First-principles data

formula, symmetry, case, theory, remark, result
Al2 Cd2 Te5, "P3̄m1, trigonal", -, r2SCAN+D4, -, mass per unit volume 5.22 g/cc; energy relative to the most stable decomposition products 110 meV/atom
B1 Ba1 O3, "Pnma, orthorhombic", -, "r2SCAN, quasi-harmonic to first order", -, "α_V/3 at 300 K (r2SCAN) 10.8 ×10⁻⁶ K⁻¹; mean α_L (r²SCAN, 300–1000 K) 11.6 ×10⁻⁶ K⁻¹; r2SCAN-calculated mean Grüneisen constant at 300 K 0.87; constant-volume thermal pressure coefficient at 300 K from the r2SCAN functional 1.66 MPa/K"
Sn2SeS, Pmc21, (011) surface, r2SCAN, -, γ_surf 0.23 J/m2
Cu3 O6 W1, "Pa3̄, cubic", temperature: 300, r2SCAN+U, without scattering by spins, "phonon thermal conductivity κ_ph in the direction where it is highest, from the Boltzmann equation with r2SCAN+U at 300 K 1.50 W/m-K; average κ_L at 300 K without isotope scattering (r2SCAN+U, phonon BTE) 1.50 W/m-K; lattice thermal conductivity along the a axis at 300 K from the Boltzmann transport equation with r2SCAN+U 1.50 W/m-K; lattice thermal conductivity along the b axis at 300 K (BTE, r2SCAN+U) 1.50 W/m-K; c-axis lattice thermal conductivity at 300 K from the Boltzmann transport equation with r2SCAN+U 1.50 W/m-K"
Ga2 O6 Rh1 Sc1, "P2₁/m, monoclinic", -, HSE06, -, "κ_L along the highest-κ_L direction (BTE, HSE06, 300 K) 44.35 W/m-K"
Be13 Li3 Pd2, "P6̄m2, hexagonal", -, PBEsol, -, E_f -0.15 eV atom⁻¹
ordered Hf₀.₅Ti₀.₅O₂, "P2₁/c, monoclinic", -, "r2SCAN with the gap of HSE06, with independent particles", -, film extinction coefficient at 365 nm 0.00; film RI at 365 nm 2.48
O5 Sc6, "C2/m, monoclinic", -, r2SCAN, -, mass per unit volume 4.37 g/cc; energy relative to the most stable decomposition products 72 meV/atom; cohesive energy E_c 6.34 eV atom⁻¹; N(E_F) 0.47 per eV per atom
(110) Nd6 O26 Sr21 surface, "I4/mmm, tetragonal", -, r2SCAN, -, work function Φ 2.92 eV
RbPbF₃ (rubidium lead fluoride), "R3c, rhombohedral", (123̄2) surface plane, r2SCAN, perhaps lowered by a distortion, γ_surf 0.25 J/m2
Cd5 Nb3 Ti2, "Amm2, orthorhombic", -, r2SCAN, -, net spin moment 0.00 Bohr magnetons per atom
Ga2 Pd1, "Fm3̄m, cubic", -, LDA, -, net spin moment 0.00 Bohr magnetons per atom